* 6-cation-layer (0001) free-standing slab of La₂O₃ in the hexagonal P-3m1 phase, indexed on a 3.9 × 3.9 × 6.1 Å cell, 2×2 cell, bare, doped with 1 Hf for La and 1 N for O per 53 Å² cell, dopants in the outermost cation layer: PBEsol on r2SCAN+rVV10 geometries (remark: not checked against measurements; includes a lasting rearrangement of the host) solution energy (taking up monoclinic HfO2 and NH3 and giving off hexagonal La2O3 and H2O) 2.566 eV per Hf, change in vacuum-level offset upon doping (face nearer the dopants minus far face) -0.42 eV
* 3C-SiC, Si-site Co, net magnetization 3 μB (q = 0), 4 μB (q = -1), metastable geometry for q = 0: DD-r2SCAN (remark: the spin is unsure; such barriers missed their lab check, and real ones can be far lower) classical e⁻ capture barrier (CCD curve crossing, q_initial = 0) 1.23 eV, Marcus barrier for conduction-band electron capture by the 0 charge state 1.18 eV, Marcus barrier for hole capture in charge state -1 0.49 eV
* cubic BAs (space group F-43m), As on B's site next to Be on B's site, in its lowest form at each charge: DD-r2SCAN (remark: not checked against measurements) relaxation volume for q = -1, EF at the VBM 23.2 Å3, V_rel (q = -1, EF = CBM) 24.2 Å3, lowest (most negative or least positive) strain derivative of the formation energy among defect orientations, (001) biaxial tension, charge state -1, Fermi level at the valence band maximum -331 meV/%, max. slope of formation energy vs. (001) biaxial tensile strain across orientational variants of the defect, q = -1, EF = VBM -304 meV/%, lowest slope of formation energy vs. tensile strain among defect orientations, uniaxial stress along [110], charge -1, Fermi level at the valence band maximum -191 meV/%, strain coefficient of the formation energy (tension positive) for uniaxial loading along [110] with free lateral relaxation, most positive over orientations, charge -1, Fermi level at EV -119 meV/%
* Ni at the [1-210](10-13) STGB in hcp Ru (tilt axis [1-210], boundary plane (10-13)), one impurity atom per 0.67 nm²: DFT-r2SCAN (remark: not checked against measurements; the host has moments that may be an artifact) E_seg^FS (substitutional site in bulk Ru → most stable site on either fracture surface, negative = bound) -0.78 eV
* rutile GeO₂, clean (110) surface, ordered monolayer of the alcohol C4H10O (R-OH → RO* + H*, R = butyl, H* on a surface anion), grafting density 2.8 molecules/nm², 1 per simulation cell: optB88-vdW on rev-vdW-DF2 geometries (remark: not checked against measurements; sensitive to the slab's thickness) average reaction energy per adsorbate (uncoated surface and gas as reference, negative = favourable) -1.99 eV
* *NiCl₂ + *B → *NiCl + *BCl on Ni(111): optB88-vdW//rev-vdW-DF2 (remark: this method puts whole depositions too far uphill) ΔrE for separately adsorbed species -0.37 eV
* Co (space group P63/mmc), step along [-12-10] on the (10-10) surface, unreconstructed, terrace ending in a close pair of planes, one layer high, from the vicinal (30-31) surface with terraces 11.9 Å wide, lowest-energy edge termination in PBEsol, whose least coordinated atom is Co with 8 neighbours, mean over the Co atoms with 10 neighbours within 2.92 Å: DFT-PBEsol atomic shift from the bulk-truncated position perpendicular to the vicinal plane (positive toward the vacuum) 0.03 Å, mean bond strain with respect to the bulk crystal -0.2 %, centre of gravity of the occupied d states referenced to the Fermi energy -2.10 eV, atomic moment μat 1.65 μ_B
* amorphous 5:1:3 indium-gallium-zinc oxide, Zn atom (bonded to 4 O at 1.84 to 2.05 Å), pristine structure from quench run 6: r2SCAN with semicore states (remark: such values missed their lab check; a learned potential made the glass) ⁶⁷Zn quadrupolar coupling constant C_Q -26.8 MHz
* the reaction Al(CH3CH(CH2)CH3)3F* → Al(CH3CH(CH2)CH3)2F* + CH3CH(CH2)CH3* on Al-terminated D023-ZrAl3(110): r2SCAN+rVV10//rev-vdW-DF2 (remark: this method puts whole depositions too far uphill) ΔrE for separately adsorbed species -0.35 eV
* V_O + 1H defect complex in low-density a-InGaZnO₄, ρ = 5.24 g cm⁻³, site-averaged: r2SCAN + transition-state theory (remark: a learned potential made the glass; not checked against measurements) log10(rate/s⁻¹) at T = 250 °C, metal-bound H hopping to another metal by the lowest-barrier path, charge +1 0.9
* cubic In₂O₃, C–Ti defect pair (C_O–Ti_In), charge +2, spin 1/2, on the In site with 6 O at a mean 2.19 Å, about C1 symmetry, nucleus: In with 5 O at 2.16 to 2.20 Å and 1 C at 2.40 Å, 2.4 Å from the atom with the most spin: DFT-HSE06 (remark: the isotropic part lacks core polarization) ¹¹⁵In hyperfine A-tensor eigenvalue with the smallest absolute value 358 MHz, principal ¹¹⁵In hyperfine coupling constant of intermediate magnitude 361 MHz, ¹¹⁵In HFC tensor principal value of greatest magnitude 438 MHz
* Ga₂O₃(010) (β phase) with a hydroxylated surface of 5.8 terminal and 5.8 bridging OH per square nanometre, etch step HF(g) → F (on 1 Ga) + H (on 1 O) (HF splitting its H-F bond, starting over Ga and O), 1.37 nm² surface cell: r2SCAN+rVV10 (remark: charges from the smooth valence density) summed Bader partial charge of the atoms supplied by the gas (transition state) -0.04 e, total Bader charge of the gas-derived atoms in the adsorbed product state -0.09 e
* a layer of atomic F on the stepped Mo(321) surface, 10.8 F atoms/nm²: rev-vdW-DF2 (remark: this method missed its lab check on pure metals) per-F average adsorption energy relative to gaseous HF minus one-half gaseous H₂, negative if exothermic -1.60 eV
* GaP, Te–vacancy defect pair (Te_P–Va_P), charge +1, spin 1/2, about C1 symmetry, nucleus: Ga with 3 P at 2.37 to 2.38 Å, with the most spin: DFT-HSE06 (remark: this charge is never the stable one) integrated spin magnetization in the atom's Voronoi volume 0.398 electrons, s-orbital spin population in the atom's PAW sphere 0.107 electrons, p-projected spin magnetization within the atom's PAW sphere 0.183 electrons, integrated d spin density inside the atomic PAW sphere -0.001 electrons
* Pd₂Al₃ (space group P-3m1), suspended 0.98 nm diameter [2-1-10]-oriented nanowire, 20 atoms/cell, cell formula Al₁₂Pd₈, 300 K, I ∥ wire axis: RPBE on rescaled r2SCAN geometries (remark: not checked against measurements) Sharvin conductance 7.76 G₀, conductance per unit cross-section in the ballistic limit 0.775 ×10¹⁵ S/m², specific ballistic conductance (G/A) divided by its bulk value 1.42, relative conductivity σ/σ_bulk (constant-τ approximation, same τ for both) 1.16
* polar orthorhombic (Pca21) Hf₀.₅Zr₀.₅O₂ with La on 12.5% of the cation sites and compensating vacancies on 3.12% of the O sites, ε = +2% (biaxial), (001) film, Hf₁₄Zr₁₄La₄O₆₂ SQS supercell, uniform P reversal, oxygen moving across the cation planes via a Pbcm structure: DFT (LDA) (remark: not checked against measurements; the polar phase is strongly distorted; includes an atom's hop to another site) activation barrier for ferroelectric switching 165.8 meV per formula unit, ΔE(reversed − initial), same dopant site occupancy 48.4 meV per formula unit, ferroelectric polarization Ps along c, half of the total reversal 2P_s 76.7 μC/cm²
* monoclinic ZrO₂, Zr-site Bi, N↑ − N↓ equivalent to 0 μB at q = +1 and 1 μB at q = 0: DD-r2SCAN + one-dimensional multiphonon theory with HSE06 coupling (remark: one charge is never the lowest (negative U); from an extrapolated curve; other routes probably dominate; such values missed their lab check badly, and real capture can be far faster) direct MPE electron capture cross section at 300 K (initial charge +1) 1.2e-22 cm²
* HfZrO4 (space group Pc), W on Hf's site, polar orthorhombic phase, Hf and Zr in alternate (001) planes, charge -2, spin 1, about C1 symmetry, nucleus: Zr with 7 O at 2.04 to 2.27 Å, 3.42 Å from the atom with the most spin: PBEsol on HSE06 geometries (remark: hardly checked against measurements for such a metal; this charge is never the stable one; the isotropic part is numerically unsure by about 3 MHz; the isotropic part lacks core polarization) a_iso(⁹¹Zr) -8.78 MHz
* β-Si₃N₄ (space group P6₃/m), Si-site Ir, charge -1, spin 1, about Cs symmetry, nucleus: Si with 4 N at 1.66 to 1.76 Å, 2.98 Å from the atom with the most spin, mean of 2 alike: DFT-HSE06 (remark: the ground state is unsure) integrated spin magnetization in the atom's Voronoi volume 0.024 electrons, s-orbital spin population in the atom's PAW sphere 0.002 electrons, p-projected spin magnetization within the atom's PAW sphere 0.003 electrons, integrated d spin density inside the atomic PAW sphere 0.008 electrons
* Si nitride Si-N bond cleavage by HF₂⁻ (SiF₃-NHSiH₃ cluster, aqueous phase), A-type (associative) path, +1 explicit H2O, 1 M etchant: ωB97M-V/SMD//B3LYP-D4 (remark: this method missed its lab check; the change with temperature is unreliable; with so few waters the barrier may be far off; ωB97M-V's Si-N barriers are far below those from measured etch rates) Gibbs energy of activation at 80 °C taken as the largest increase from the reactants or any preceding minimum 35.5 kJ/mol, common logarithm of the transition-state theory (TST) rate per bond per second in 1 molar etchant at 80 °C 7.6
* CrF₃(s) (space group R-3c), etch reaction CrF3(s) + Hacac(g) → CrF2(acac)(g) + HF(g): RPBE//r2SCAN+rVV10 (remark: only r2SCAN+rVV10 has a lab check's verdict) overall reaction energy per removed atom 1.31 eV
* 2H-MoSe2 (space group P63/mmc), interstitial Mn: r2SCAN+rVV10 with HSE06 band edges (remark: a lower state may be missing; less sure for a partly filled d or f shell) (2+/+) charge transition level above the VBM 0.94 eV, (2+/+) charge transition level below the CBM 0.45 eV
* Pt hopping along the Cu/TiN coincidence interface (Cu(111) ∥ TiN(111), Ti-terminated), 4:3 lattice match, 30° rotation, strains of -2.4% and -2.4% in TiN: DFT-r2SCAN (remark: this method missed its lab check; an idealized interface) substitutional Pt energy relative to the most stable Pt site there 0.00 eV, ΔE(Pt_Cu–V_Cu) vs. the lowest-energy Pt configuration there 0.82 eV
* the aqueous reaction H2O2 + Si(OH)3(SiH2SiH3) → H2O + Si(OH)3(OSiH2SiH3), undissociated molecules at 1 mol/L in pure water, no explicit solvent: ωB97M-V/SMD//B3LYP-D4 (remark: checked against only a few measurements) reaction free energy at 25 °C -533.9 kJ/mol, ΔE_rxn (electronic) -552.6 kJ/mol